SCAN0 run on SrGaAlS₄ (P4/nbm) finished: theoretical smallest valence-to-conduction band gap at the same k-point = 5.100 eV